Sn3NiBa (space group I4mm, #107), +2% biaxial strain parallel to (001) | r2SCAN+SOC | cell volume per atom 26.2 A^3/atom
RbAlSbH (space group P3m1) | r2SCAN+D3(BJ)-ATM | cell volume per atom 26.3 A^3/atom
Al4N3P (space group P3m1, #156) | MS1 | cell volume per atom 12.6 A^3/atom
Hg3S2Te (space group Imm2, #44) | DFT (LDA) | cell volume per atom 27.5 A^3/atom
AlTa2 (space group P63/mmc, #194) | vdW-DF3-opt2 | cell volume per atom 16.9 A^3/atom
Sc3C2 (space group P-3m1, #164) | DFT (LDA) | cell volume per atom 15.6 A^3/atom
AlCo2Mn (space group Fm-3m, #225) | HISS (remark: doubtful) | cell volume per atom 13.8 A^3/atom
InNaK2Br4 (space group P2/m, #10) | DFT (r2SCAN) | cell volume per atom 34.0 A^3/atom
Al3Cu3Se4S2 (space group Cm, #8) | SevenNet-0 (machine-learned potential) | cell volume per atom 21.2 A^3/atom
Ga2Ru (space group Fddd, #70) | rev-vdW-DF2 | cell volume per atom 14.4 A^3/atom
MnCrNb2 (space group Fm-3m, #225), ε_[001] = +1%, uniaxial | DFT (r2SCAN) | cell volume per atom 14.5 A^3/atom
Al5P2As2Sb (space group R3m, #160) | hybrid DFT (HSE06) | cell volume per atom 23.1 A^3/atom